[DFT (LDA)] Ni5Te8 (C2/m), on the lattice of Ni5Se8: density of states within about 0.4 eV of the Fermi energy = 0.535 states/eV per atom
[DFT-r2SCAN] Cd6B2C3O3 (Pmm2, #25): density of states within about 0.4 eV of the Fermi energy = 0.181 states/eV per atom
[DFT (LDA)] Cr2OSe (P-4m2, #115), magnetic ordering: ferromagnetic (remark: doubtful): density of states within about 0.4 eV of the Fermi energy = 0.740 states/eV per atom
[PBE+D3(BJ)] Ti4S2Se3Te3 (P3m1, #156): density of states within about 0.4 eV of the Fermi energy = 0.437 states/eV per atom
[DFT-PBEsol] RuCoNiAl6 (P-3m1, #164), ε_biax = +2% in the (0001) plane: density of states within about 0.4 eV of the Fermi energy = 0.524 states/eV per atom, total energy per atom referenced to zero strain = 6.855 meV atom⁻¹, average in-plane normal stress (+ tensile, − compressive) = 3.506 GPa
[DFT (LDA)] Cu2SSe (P3m1): density of states within about 0.4 eV of the Fermi energy = 0.318 states/eV per atom
[rev-vdW-DF2] Mo3VSe4Te4 (Cm, #8): density of states within about 0.4 eV of the Fermi energy = 0.464 states/eV per atom
[optB88-vdW] W2MoReS8 (Pm, #6): density of states within about 0.4 eV of the Fermi energy = 0.320 states/eV per atom
[DFT (LDA)] Ti5TaC6 (C2/m, #12): density of states within about 0.4 eV of the Fermi energy = 0.212 states/eV per atom
[DFT-PBE] Ta3AlC2 (P63/mmc), +1% biaxial strain in the (0001) plane: density of states within about 0.4 eV of the Fermi energy = 0.224 states/eV per atom
[DFT-r2SCAN] TiTaC2 (P2/m, #10), +1.5% [001] uniaxial strain, lateral dimensions fixed: density of states within about 0.4 eV of the Fermi energy = 0.275 states/eV per atom, total energy per atom referenced to zero strain = 4.123 meV atom⁻¹, σ (uniaxial, tension positive) = 8.309 GPa
[WC] Al4Zr2C5 (R-3m, #166): density of states within about 0.4 eV of the Fermi energy = 0.172 states/eV per atom
[PW91] Hf2ZrCN2 (C2/m, #12), C2/m-type ordering: density of states within about 0.4 eV of the Fermi energy = 0.261 states/eV per atom
[DFT-r2SCAN] Fe5NiTe6 (P-3m1, #164): density of states within about 0.4 eV of the Fermi energy = 0.904 states/eV per atom, electron spin polarization in an energy window around E_F = -45.50 %, highest spin magnetic moment among all atomic sites = 2.800 μB
[DFT-PBEsol] CrMnPGe (Cm, #8), uniaxially strained by -1% along [100] (remark: doubtful): density of states within about 0.4 eV of the Fermi energy = 0.742 states/eV per atom, highest spin magnetic moment among all atomic sites = 1.505 μB, total energy per atom referenced to zero strain = 0.741 meV atom⁻¹, σ (uniaxial, tension positive) = -1.893 GPa
[revPBE] Au3Al2GaS6 (Cm, #8) (remark: doubtful): density of states within about 0.4 eV of the Fermi energy = 0.345 states/eV per atom